Computed values

At the HSE06-D3(BJ)//r2SCAN+rVV10 level, the ligand transfer F* + AlCl(CH3)2 → CH3* + AlFCl(CH3), which hands CH3 to a top Hf atom (originally bonded to 5 F and 3 O) on fluorinated monoclinic HfO2(-111), with 18.3 F per nm² (1.31 nm² cell) (remark: not checked against measurements; the starting site has a lower form; the surface is metastable, as it has a lower form) shows an energy of the lowest-energy bound state located relative to the separated reactants of -1.87 eV.

At the DFT-PBEsol level, the band of the O-C stretch of CH3 bonded to O (the lower in wavenumber of 2 such; one mode per cell) at the reacting site after the step O-Hf(OMe)3* → O-HfH(OMe)2* + H2C=O (earlier: Hf(OMe)4 monomer binds at O-H and loses OMe as MeOH) on hydroxylated (101) face of α-cristobalite SiO2 with 4.9 OH nm⁻² present as single silanols (supercell cross-section 1.6 nm²) (remark: another conformer than in r2SCAN+rVV10; the product may have lower forms) shows a d_avg of the bonds involved in the stretching mode of 1.425 Å.